Calculated properties

Within r²SCAN, KLuO2 (space group R-3m) is found to have a calculated minimum vertical gap between the valence and conduction bands of 4.31 eV.
Within HSE06, SnBa₂S₄ (space group P2₁/c) is found to have a calculated minimum vertical gap between the valence and conduction bands of 3.02 eV and a calculated band gap with SOC of 3.01 eV.
Within HSE06, HoOI (space group P4/nmm) (remark: 4f levels left out) is found to have a calculated minimum vertical gap between the valence and conduction bands of 4.74 eV and a calculated band gap with SOC of 4.17 eV.
Mg2ZnBeTe4 (space group Pc) was studied in HSE06, where its calculated minimum vertical gap between the valence and conduction bands equals 3.18 eV.
Zn₅SbO₇F (space group P2₁3) was studied in HSE06, where its calculated minimum vertical gap between the valence and conduction bands equals 3.39 eV, its theoretical density equals 6.05 g/cm³ and its decomposition energy ΔEd (compound minus competing phases) equals -3 meV/atom.
CsSiAsTe (space group P-43m) was studied in HSE06, where its calculated minimum vertical gap between the valence and conduction bands equals 2.44 eV.
Within HSE06, BaTmCuS3 (space group Pnma) (remark: 4f levels left out) is found to have a calculated minimum vertical gap between the valence and conduction bands of 1.80 eV and a calculated band gap with SOC of 1.79 eV.
Within HSE06, RaBON (space group R-3c) is found to have a calculated minimum vertical gap between the valence and conduction bands of 3.62 eV.